Calculated properties

r2SCAN run on α-quartz SiO2 (P3221), B on Si's site next to Sn on Si's site, charge -1, atom: O with 1 B at 1.48 Å and 1 Sn at 1.89 Å, 1.5 Å from the defect finished: ground-state partial charge on oxygen from Bader analysis = -1.34 e, change in O Bader charge relative to the perfect crystal = 0.28 e
r2SCAN on r2SCAN+rVV10 geometries run on amorphous HfO2 with 6.7 OH groups/nm², surface O atom (bonded to H and Hf, and to Al of the adsorbate; donating an H bond to O; 0.1 Å below the adsorbate-free surface's top heavy atom) beside the adsorbed product of the step O-H* + AlEt3 → O-AlEt2* + C2H6, surface coverage 0.84 nm⁻² (remark: one small patch, and a learned potential made the glass; the product may have lower forms) finished: initial-state Bader charge of O (no core hole) = -1.44 e, final-state partial charge on O from Bader analysis, including the charge of the core hole = -1.06 e
r2SCAN on r2SCAN+rVV10 geometries run on bare a-InGaZnO4 surface, O atom (in C2H3O2; bonded to C, and to Zn of the surface) of reacted acetic acid (split into C2H3O2 (on In and Zn) and H (on O)), surface coverage 0.86 nm⁻² (remark: one small patch, and a learned potential made the glass; other products may be lower) finished: initial-state Bader charge of O (no core hole) = -1.25 e, final-state partial charge on O from Bader analysis, including the charge of the core hole = -0.74 e, Bader electron gain ΔN of the adsorbate in response to core ionization (overestimates the transferred charge) = 0.23
r2SCAN on r2SCAN+rVV10 geometries run on hydroxylated α-Al2O3(0001), with 15.3 bridging OH per nm², surface O atom (bonded to H and 2 Al, and to Ga of the adsorbate; donating 2 H bonds to O; level with the adsorbate-free surface's top heavy atom) beside intact adsorbed GaCl, coverage 0.73 per nm² (remark: partly dissociated, with a bond stretched by over 18%) finished: initial-state Bader charge of O (no core hole) = -1.48 e, final-state partial charge on O from Bader analysis, including the charge of the core hole = -0.93 e
r2SCAN run on monoclinic hafnium zirconate (Pc), Hf vacancy defect, polar orthorhombic phase, Hf and Zr in alternate (001) planes, charge -2, atom: O with 1 O at 1.48 Å, 1 Hf at 2.13 Å and 2 Zr at 2.27 to 2.76 Å, 2.1 Å from the defect finished: ground-state partial charge on oxygen from Bader analysis = -0.77 e, change in O Bader charge relative to the perfect crystal = 0.55 e
r2SCAN on r2SCAN+rVV10 geometries run on hydroxylated monoclinic ZrO2(-111) slab carrying 2.3 terminal OH groups, 2.3 bridging OH groups and 2.3 H2O molecules per square nanometer of surface, surface O atom (bonded to H and 2 Zr; donating an H bond to O; 1.0 Å below the surface's top heavy atom; one of 3 alike) finished: initial-state Bader charge of O (no core hole) = -1.38 e, final-state partial charge on O from Bader analysis, including the charge of the core hole = -0.84 e
r2SCAN run on zincite (zinc monoxide), Sn at the Zn position next to Sn at the Zn position, defect charge of +2 finished: Bader atomic charge at a single O site (distance to defect centre: 1.6 Å) = -1.26 e, average Bader charge of 4 O atoms 2.6 Å from the defect center = -1.27 e, Bader atomic charge at a single Zn site (distance to defect centre: 2.8 Å) = 1.26 e, Bader atomic charge at a single Zn site (distance to defect centre: 2.9 Å) = 1.26 e, average Bader charge of 2 O atoms 3.3 Å from the defect center = -1.27 e, average Bader charge of 2 O atoms 3.6 Å from the defect center = -1.28 e
r2SCAN run on β-gallium sesquioxide (C2/m), Zn at the Ga position next to a H interstitial, 0 charge state, on the gallium site with 4 oxygen neighbors between 1.84 and 1.87 Å finished: Bader atomic charge at a single O site (distance to defect centre: 1.1 Å) = -1.32 e, Bader atomic charge at a single O site (distance to defect centre: 2.0 Å) = -1.30 e, average Bader charge of 2 O atoms 2.4 Å from the defect center = -1.29 e, Bader atomic charge at a single Ga site (distance to defect centre: 2.5 Å) = 1.91 e, Bader atomic charge at a single Ga site (distance to defect centre: 2.8 Å) = 1.99 e, Bader atomic charge at a single O site (distance to defect centre: 2.8 Å) = -1.28 e
r2SCAN run on 4H-carborundum, B at the Si position next to an O interstitial, 4H polytype, charge -1, on the Si site with 4 C at 1.89 to 1.90 Å, atom: O with 1 C at 1.42 Å and 1 B at 1.43 Å, part of the defect finished: ground-state partial charge on oxygen from Bader analysis = -1.41 e
RPBE run on hexagonal cobalt metal (P63/mmc), one oxygen atom captured by a single vacancy, FM order, CN(O–Co) = 5 finished: Bader charge on O = -1.02 e, O Bader volume = 9.0 Å3, O magnetic moment = 0.19 μ_B, total magnetic moment change ΔM with respect to the pristine host = -0.9 μ_B
r2SCAN on r2SCAN+rVV10 geometries run on OH/H-terminated Si(100)-(2×1) (one of each per dimer, all OH on the same side of the dimer row), surface O atom (bonded to H and Si, and to Al of the adsorbate; donating an H bond to O; level with the adsorbate-free surface's top heavy atom) beside intact adsorbed AlMe3, surface coverage 0.85 nm⁻² (remark: at best metastable, as a reacted form is lower) finished: initial-state Bader charge of O (no core hole) = -1.55 e, final-state partial charge on O from Bader analysis, including the charge of the core hole = -0.97 e
r2SCAN run on (010)-oriented monoclinic HfO2 between two (001)-oriented TiN electrodes with O added at an areal density of 3.7 nm⁻², O atom (bonded to 2 Hf at 1.98 to 2.00 Å and 1 La at 2.21 Å; bonded to the added La; 2.4 Å into the monoclinic HfO2(010) from the electrode's outer plane) at La on Ti's site (0.5 Å outside the electrode's outer plane) in a stack (remark: one small model of the interface) finished: ground-state atoms-in-molecules (AIM) charge on O = -1.32 e, on-site electron population difference, core-hole state minus ground state, in bands within ~1 eV of E_F = 0.00
r2SCAN run on bixbyite In2O3 (Ia-3), Ga on In's site next to interstitial F, charge -1, on the In site with 6 O at 2.18 Å finished: Bader atomic charge at a single O site (distance to defect centre: 0.8 Å) = -1.29 e, Bader atomic charge at a single In site (distance to defect centre: 1.9 Å) = 1.98 e, Bader atomic charge at a single O site (distance to defect centre: 2.3 Å) = -1.29 e, Bader atomic charge at a single In site (distance to defect centre: 2.3 Å) = 1.99 e, average Bader charge of 2 O atoms 2.7 Å from the defect center = -1.29 e, Bader atomic charge at a single O site (distance to defect centre: 2.8 Å) = -1.28 e
r2SCAN on r2SCAN+rVV10 geometries run on (0001) face of AlN with three quarters of its outermost aluminum atoms bound to NH2 and the remainder to NH3, O atom (in C2H3O2, which has no bond to the surface; bonded to C; accepting 2 H bonds from N; one of 2 alike) of reacted acetic acid (split into C2H3O2 (with no bond to the surface) and H (on N)), surface coverage 1.00 nm⁻² (remark: the slab has an unscreened polarization field; other products may be lower) finished: initial-state Bader charge of O (no core hole) = -1.26 e, final-state partial charge on O from Bader analysis, including the charge of the core hole = -0.71 e, Bader electron gain ΔN of the adsorbate in response to core ionization (overestimates the transferred charge) = 0.11, initial-state O 1s CLS range over like atoms (max − min) = 0.20 eV